formula & symmetry & case & method & surface energy γ [J m⁻²] \\
\hline
tetragonal Ti-W-Ru compound Ti$_{2}$WRu (110) & P4/mmm & slab thickness = 10.9 Å & MACE-MPA-0 (machine-learned potential) & 2.44 \\